Computed values

Task: estimate the r2SCAN with half a core hole result for an O atom (neighbours Ga at 1.82 Å (which has 4 O), Zn at 1.93 Å (5 O), In at 2.21 Å (6 O)) in a-InGaZnO (In:Ga:Zn = 1:1:2) (no defects, quench #6, broadening = 1 eV, energy calibrated to expt. ZnO peak) (remark: not checked against measurements; a learned potential made the glass).
Answer: peak cross-section of the O K-edge absorption (1st of 2 peaks) 1.10 Mb and peak cross-section of the O K-edge absorption (2nd of 2 peaks) 1.02 Mb

Task: estimate the LAK with a full core hole on r2SCAN geometries result for an O atom (of a hydroxyl; neighbours Zn at 1.98 Å (which has 4 O), Zn at 2.05 Å (4 O), Zn at 2.08 Å (4 O); H at 0.997 Å; 1.0 Å from the defect) at interstitial H (charge +1; as a hydroxyl; nearest metals Zn at 2.4 Å, Zn at 2.4 Å, Zn at 2.5 Å, Ga at 2.6 Å and Zn at 2.6 Å) in a-InGaZnO (In:Ga:Zn = 1:3:6) (convolved with a 1 eV broadening function, energies calibrated on the observed peak of ZnO) (remark: not checked against measurements; a learned potential made the glass).
Answer: peak cross-section of the O K-edge absorption (1st of 3 peaks) 1.02 Mb, peak cross-section of the O K-edge absorption (2nd of 3 peaks) 1.47 Mb and peak cross-section of the O K-edge absorption (3rd of 3 peaks) 0.46 Mb

Task: estimate the r2SCAN with half a core hole result for an O atom (neighbours Zn at 1.94 Å (which has 4 O), In at 2.15 Å (6 O), In at 2.19 Å (6 O), In at 2.42 Å (6 O)) in amorphous In-Zn-O with In:Zn = 2:1 (no defects, quench #1, broadening = 1 eV, energy calibrated to expt. ZnO peak) (remark: not checked against measurements; a learned potential made the glass).
Answer: peak cross-section of the O K-edge absorption (1st of 3 peaks) 1.09 Mb, peak cross-section of the O K-edge absorption (2nd of 3 peaks) 1.10 Mb and peak cross-section of the O K-edge absorption (3rd of 3 peaks) 0.37 Mb

Task: estimate the r2SCAN with a full core hole result for an O atom (neighbours Ga at 1.83 Å (which has 4 O), Ga at 1.84 Å (4 O), In at 2.33 Å (4 O); 3.62 Å from the defect) at an O vacancy (charge 0; the missing O was bonded to 1 In, 1 Ga and 1 Zn; nearest metals Zn at 1.5 Å, In at 1.6 Å, Ga at 2.6 Å, Ga at 3.3 Å and In at 3.7 Å) in non-crystalline InGaZnO4 formed by cooling at 3 kelvin per picosecond (convolved with a 1 eV broadening function, energies calibrated on the observed peak of ZnO) (remark: not checked against measurements; a learned potential made the glass).
Answer: peak cross-section of the O K-edge absorption (1st of 3 peaks) 1.12 Mb, peak cross-section of the O K-edge absorption (2nd of 3 peaks) 0.72 Mb and peak cross-section of the O K-edge absorption (3rd of 3 peaks) 0.54 Mb

Q: What does r2SCAN with a full core hole give for an O atom (neighbours Zn at 1.92 Å (which has 4 O), Zn at 1.99 Å (5 O), Zn at 2.09 Å (5 O), Zn at 2.12 Å (5 O)) in amorphous In-Zn-O with In:Zn = 1:5 (no defects, quench #1, broadening = 1 eV, energy calibrated to expt. ZnO peak) (remark: not checked against measurements; a learned potential made the glass)?
A: The peak cross-section of the O K-edge absorption (1st of 2 peaks) is 1.21 Mb and the peak cross-section of the O K-edge absorption (2nd of 2 peaks) is 0.39 Mb.

Task: estimate the r2SCAN with half a core hole result for an O atom (neighbours Ga at 1.85 Å (which has 4 O), Zn at 2.00 Å (3 O), In at 2.05 Å (5 O), Zn at 2.42 Å (6 O); 2.78 Å from the defect) at an O vacancy (charge 0; the missing O was bonded to 1 In and 2 Zn; nearest metals Zn at 1.7 Å, Zn at 1.8 Å, In at 1.8 Å, In at 3.2 Å and Ga at 3.5 Å) in a-InGaZnO (In:Ga:Zn = 3:1:2) (convolved with a 1 eV broadening function, energies calibrated on the observed peak of ZnO) (remark: not checked against measurements; a learned potential made the glass).
Answer: peak cross-section of the O K-edge absorption (1st of 2 peaks) 1.16 Mb and peak cross-section of the O K-edge absorption (2nd of 2 peaks) 0.81 Mb

Q: What does LAK with a full core hole on r2SCAN geometries give for an O atom (of a hydroxyl; neighbours Zn at 2.03 Å (which has 4 O), In at 2.22 Å (5 O), Ga at 2.27 Å (5 O); H at 0.975 Å; 0.98 Å from the defect) at interstitial H (charge +1; as a hydroxyl; nearest metals Zn at 2.2 Å, Zn at 2.4 Å, In at 2.6 Å, Zn at 2.6 Å and Ga at 2.9 Å) in amorphous In-Ga-Zn oxide (In:Ga:Zn = 1:3:2) (1 eV broadening, energy scale calibrated to ZnO's measured peak) (remark: not checked against measurements; a learned potential made the glass)?
A: The peak cross-section of the O K-edge absorption (1st of 2 peaks) is 0.99 Mb and the peak cross-section of the O K-edge absorption (2nd of 2 peaks) is 1.06 Mb.

Q: What does r2SCAN with a full core hole give for an O atom (neighbours Ga at 1.85 Å (which has 4 O), In at 2.15 Å (5 O), In at 2.28 Å (6 O)) in a-InGaZnO (In:Ga:Zn = 3:2:1) (no defects, quench #6, broadening = 1 eV, energy calibrated to expt. ZnO peak) (remark: not checked against measurements; a learned potential made the glass)?
A: The peak cross-section of the O K-edge absorption (1st of 2 peaks) is 1.17 Mb and the peak cross-section of the O K-edge absorption (2nd of 2 peaks) is 0.89 Mb.

Q: What does LAK with a full core hole on r2SCAN geometries give for an O atom (neighbours Ga at 1.89 Å (which has 5 O), Ga at 1.91 Å (5 O), In at 2.20 Å (6 O)) in amorphous In-Ga oxide (In:Ga = 1:2) (defect-free, quenched sample 3, 1 eV broadening, energy scale calibrated to ZnO's measured peak) (remark: not checked against measurements; a learned potential made the glass)?
A: The peak cross-section of the O K-edge absorption (1st of 4 peaks) is 1.26 Mb, the peak cross-section of the O K-edge absorption (2nd of 4 peaks) is 0.83 Mb, the peak cross-section of the O K-edge absorption (3rd of 4 peaks) is 0.66 Mb and the peak cross-section of the O K-edge absorption (4th of 4 peaks) is 0.50 Mb.

Task: estimate the LAK with a full core hole on r2SCAN geometries result for an O atom (neighbours Ga at 1.83 Å (which has 4 O), Zn at 1.89 Å (4 O), In at 2.08 Å (5 O)) in amorphous In-Ga-Zn oxide (In:Ga:Zn = 1:2:1) (defect-free, quenched sample 6, 1 eV broadening, energy scale calibrated to ZnO's measured peak) (remark: not checked against measurements; a learned potential made the glass).
Answer: peak cross-section of the O K-edge absorption (the only peak) 0.98 Mb

Task: estimate the LAK with a full core hole on r2SCAN geometries result for an O atom (of a hydroxyl; neighbours Ga at 1.94 Å (which has 5 O), In at 2.09 Å (5 O); H at 0.987 Å; 0.99 Å from the defect) at interstitial H (charge +1; as a hydroxyl; nearest metals Ga at 2.4 Å, Ga at 2.6 Å, In at 2.6 Å, Ga at 2.8 Å and Ga at 2.9 Å) in a-InGaZnO (In:Ga:Zn = 1:4:1) (convolved with a 1 eV broadening function, energies calibrated on the observed peak of ZnO) (remark: not checked against measurements; a learned potential made the glass; includes a lasting rearrangement of the glass).
Answer: peak cross-section of the O K-edge absorption (1st of 4 peaks) 0.59 Mb, peak cross-section of the O K-edge absorption (2nd of 4 peaks) 0.83 Mb, peak cross-section of the O K-edge absorption (3rd of 4 peaks) 1.26 Mb and peak cross-section of the O K-edge absorption (4th of 4 peaks) 1.04 Mb

Task: estimate the r2SCAN with a full core hole result for an O atom (neighbours Ga at 1.83 Å (which has 4 O), Ga at 1.88 Å (4 O), Ga at 1.92 Å (4 O); 2.42 Å from the defect) at an O vacancy (charge +2; the missing O was bonded to 3 Ga; nearest metals Ga at 2.2 Å, Ga at 2.6 Å, Ga at 2.9 Å, Ga at 3.1 Å and Ga at 3.1 Å) in amorphous In-Ga-O with In:Ga = 1:5 (convolved with a 1 eV broadening function, energies calibrated on the observed peak of ZnO) (remark: not checked against measurements; a learned potential made the glass).
Answer: peak cross-section of the O K-edge absorption (1st of 2 peaks) 1.22 Mb and peak cross-section of the O K-edge absorption (2nd of 2 peaks) 0.36 Mb